First-principles data

| Crystal | Symmetry | Case | Method | Remark | Result |
|---|---|---|---|---|---|
| MgZnTe2 | I-42d | - | hybrid DFT (HSE06) | - | calculated least direct gap 2.79 eV |
| AuInAl | F-43m | - | DFT (r2SCAN) | - | bulk modulus 97 GPa |
| Cu2SiTe3 | Imm2 | - | DFT (r2SCAN) | - | volume 26.0 Å³/atom |
| InAl2P3 | Cc | - | TASK | - | calculated excess of the least direct gap over the band gap in TASK 0.20 eV |
| Fe10Al6B | P-31m | - | DFT (r2SCAN) | - | density 5.85 g/cm³; energy above competing phases 120 meV/atom; cohesive energy 4.50 eV/atom; states at Fermi level 0.54 per eV per atom |
| Fe4Al | I4/m | - | DFT (r2SCAN) | - | formation energy -0.09 eV/atom |
| Ca3Rh2Bi3 | Cmcm | - | Meep, on r²SCAN+rVV10 | - | contrast of the mask's dense lines 95.0 %; mask's difference in best focus between two pitches 7.4 nm |
| Ti6Ni7 | I4/mmm | wavelength: 633, thickness: 10 | r²SCAN, for the best-conducting or the mean polarisation | above a zero of ε1 at 1.70 eV that is too damped to count | energy of the lowest plasmon for the best-conducting or the mean polarisation 15.18 eV |
| CsSb5S8 | Cm | - | an optimally tuned hybrid (PBE-based, with a spin-orbit correction) | - | calculated excess of the least direct gap over the band gap, by the optimally tuned hybrid 0.04 eV |
| ZrTiC | Imma | - | DFT (r2SCAN) | - | density 5.43 g/cm³; energy above competing phases 35 meV/atom; cohesive energy 6.70 eV/atom; states at Fermi level 0.34 per eV per atom |
| Zr3GaO | Cmcm | - | r²SCAN, for the best-conducting or the mean polarisation | above a zero of ε1 at 1.61 eV that is too damped to count | energy of the lowest plasmon for the best-conducting or the mean polarisation 7.09 eV |
| Ca2BiScO6 | P21/c | (11-3) surface | DFT (r2SCAN) | - | surface energy 1.30 J/m2 |
| Sr2Si3O8 | P2_1/c | - | r²SCAN0 | - | formation energy -3.25 eV/atom |
| ScGaO3 | C2/m | - | DFT (r2SCAN) | - | formation energy -2.97 eV/atom |
| niningerite (MgS) | - | - | AMSET without the carriers' screening of phonons (r²SCAN's bands fitted to HSE06's, with spin-orbit coupling) | - | mobility of electrons at 900 K by AMSET 12 cm²/(V s); peak power factor with electrons at 900 K by AMSET 8.7 μW/(cm K²); Seebeck coefficient with 10¹⁹ electrons per cm³ at 900 K by AMSET -388 μV/K; peak figure of merit with electrons at 900 K for an assumed lattice 0.51; mobility of electrons at 900 K by AMSET along the second-best axis 12 cm²/(V s); rate at which polar phonons scatter electrons in the pure crystal at 900 K 380.8 per ps |
| Ca6HfS8(210) surface | Fm-3m | - | DFT (r2SCAN) | - | surface energy 0.80 J/m2 |